Calculated properties

| Crystal | Symmetry | Functional | Remark | Mixing enthalpy with respect to Fm$\bar{3}$m YAs and Fm$\bar{3}$m YBi [meV per atom] |
|---|---|---|---|---|
| cubic As$_3$BiY$_4$ | Pm$\bar{3}$m, cubic | LAK | doubtful: it includes the strain energy of another functional's geometry | 80.72 |